InGaZnO4 in a low-density amorphous state at 5.24 g/cm³, Ga atom (bonded to 4 O at 1.82 to 1.89 Å) (the 2nd highest in coupling of 3 such), quenched structure 7, no defects by LAK on r2SCAN geometries (remark: such values missed their lab check; a learned potential made the glass) => quadrupole coupling C_Q of ⁷¹Ga 19.2 MHz